| compound | system | method | remark | result |
|---|---|---|---|---|
| aqueous conversion of [Bi(H2O2)(OH)(H2O)4]²⁺ (distorted pentagonal pyramidal, singlet, ligand bound by 1 OH, protonated at O and coordinated O) to [Bi(HO2)(H2O)7]²⁺ (dodecahedral, singlet, ligand bound by 1 O, protonated at O) | balanced by liquid water; ligand, in any protonation state: peroxide | LC-ωPBE-D3(BJ)/SMD//B3LYP-D4 with no outer waters | not checked against measurements | ΔG° at 25 °C 15.8 kJ mol⁻¹ |
| surface reaction CH<sub>3</sub>OH_ads → CH<sub>2</sub>OH_ads + H_ads on Rh(111) with 7.0 × 10¹⁴ cm⁻² of preadsorbed Cl | supercell area of 1.01 nm² | r2SCAN+rVV10//rev-vdW-DF2 | not checked against measurements; the slab's lower magnetic state isn't used | energy of reaction with all species adsorbed separately 0.47 eV |